DFT results

We ran LAK on r2SCAN geometries on an O atom (bonded to 2 In, 1 Ga and 1 Zn; 2.54 Å from the defect) at an O vacancy (charge +2; the missing O was bonded to 2 In and 2 Zn; nearest metals In at 2.3 Å, In at 2.5 Å, Zn at 2.5 Å, Zn at 2.7 Å and Zn at 2.8 Å) in amorphous In-Ga-Zn oxide (In:Ga:Zn = 5:1:3) (remark: such values missed their lab check; a learned potential made the glass; includes a lasting rearrangement of the glass) and found that its nuclear quadrupole coupling constant C_Q of ¹⁷O is 1.13 MHz.

When the Mg_Si–K_i center in alpha-quartz SiO2 (charge 0, spin 1/2, about C1 symmetry, nucleus: O with 1 Si at 1.63 Å and 1 Mg at 1.88 Å, with the most spin) is calculated with HSE06 (remark: HSE06, which gave the structure, may spread the hole too far), the oxygen-17 hyperfine interaction tensor eigenvalue closest to zero is 43.8 MHz, the ¹⁷O HFC principal value Aii (second largest in magnitude) is 45.0 MHz, the ¹⁷O A-tensor eigenvalue of largest magnitude is -238 MHz and the core-polarization contribution to the ¹⁷O isotropic hyperfine coupling constant is 78.9 MHz.

We ran HISS on an O vacancy near the interface of amorphous La2O3 on amorphous SiO2 (1.6 Å into the amorphous SiO2 from interface 1) (remark: one site in one model; a metastable level in HSE06; a nearby site is lower; a lower state of another sort isn't counted; the same calculation in HSE06 missed its lab check) and found that its (+1/0) charge transition level above the VBM of amorphous La2O3 is 1.17 eV.

We ran harmonic transition-state theory on r2SCAN+rVV10//rev-vdW-DF2 on the reaction MoCp2Cl2* → MoCp2Cl* + Cl* on Mo(110) precovered with 24.0 B per nm² (1.75 nm² cell) (remark: the same calculation in rev-vdW-DF2 missed its lab check on clean surfaces' barriers; the search may have missed a lower arrangement of the layer; may be too fast, as any rise to the separated fragments isn't counted) and found that its log₁₀ of the forward rate constant kf (s⁻¹) at 200 °C is 9.4, its log₁₀ of the forward rate constant kf (s⁻¹) at 300 °C is 10.1, its log₁₀ of the forward rate constant kf (s⁻¹) at 400 °C is 10.6 and its log10 of the reactive sticking coefficient at 300 °C is 0.0.